DFT results

Task: estimate the PET-OMat-S (machine-learned potential) result for Si<sub>3</sub>As<sub>4</sub> [P-43m].
Answer: shear modulus (Hill average) 39.92 GPa, Young's modulus (Hill average) 96.32 GPa, elastic constant C11 89.24 GPa, elastic constant C12 37.38 GPa, elastic constant C44 53.31 GPa and Poisson's ratio (Hill average) 0.206

Q: What does MACE-MPA-0 (machine-learned potential) give for CrPt<sub>7</sub> [I4/mmm]?
A: The shear modulus (Hill average) is 78.75 GPa, the Young's modulus (Hill average) is 213.8 GPa, the elastic constant C11 is 328.5 GPa, the elastic constant C12 is 219.0 GPa, the elastic constant C13 is 207.4 GPa and the elastic constant C33 is 329.1 GPa.

Task: estimate the PET-OMat-S (machine-learned potential) result for Au1 Fe4 Tb1 [F-43m].
Answer: shear modulus (Hill average) 57.98 GPa, Young's modulus (Hill average) 149.3 GPa, elastic constant C11 185.1 GPa, elastic constant C12 82.79 GPa, elastic constant C44 63.05 GPa and Poisson's ratio (Hill average) 0.287

Task: estimate the GGA-PBEsol result for Fe3Cu [Cmcm].
Answer: shear modulus (Hill average) 48.32 GPa, Young's modulus (Hill average) 132.8 GPa, highest zone-centre vibration of the computed cell 309.0 cm⁻¹, Poisson's ratio (Hill average) 0.374, longitudinal speed of sound in a polycrystal 5.310 km/s and transverse speed of sound in a polycrystal 2.378 km/s

Task: estimate the r²SCAN result for HfSTe [F-43m].
Answer: shear modulus (Hill average) 22.66 GPa, Young's modulus (Hill average) 57.19 GPa, elastic constant C11 64.44 GPa, elastic constant C12 27.89 GPa, elastic constant C44 26.16 GPa and Poisson's ratio (Hill average) 0.262

Task: estimate the MACE-MPA-0 (machine-learned potential) result for Fe<sub>6</sub>PtPd [C2/m] (chemically ordered, C2/m).
Answer: shear modulus (Hill average) 42.01 GPa, Young's modulus (Hill average) 115.5 GPa, highest zone-centre vibration of the computed cell 207.7 cm⁻¹, Poisson's ratio (Hill average) 0.374, longitudinal speed of sound in a polycrystal 4.541 km/s and transverse speed of sound in a polycrystal 2.036 km/s

Q: What does PET-OMat-S (machine-learned potential) give for Zr<sub>5</sub>Tl [Amm2]?
A: The shear modulus (Hill average) is 34.18 GPa, the Young's modulus (Hill average) is 91.19 GPa, the energy relative to the Cmmm structure is 43.34 meV/atom, the Poisson's ratio (Hill average) is 0.334, the longitudinal speed of sound in a polycrystal is 4.171 km/s and the transverse speed of sound in a polycrystal is 2.082 km/s.

Q: What does PET-OMat-S (machine-learned potential) give for CrCdO<sub>6</sub>I [P-31c]?
A: The shear modulus (Hill average) is 48.03 GPa, the Young's modulus (Hill average) is 125.4 GPa, the highest zone-centre vibration of the computed cell is 678.9 cm⁻¹, the energy relative to the P312 order is -2.170 meV/atom, the Poisson's ratio (Hill average) is 0.305 and the longitudinal speed of sound in a polycrystal is 5.518 km/s.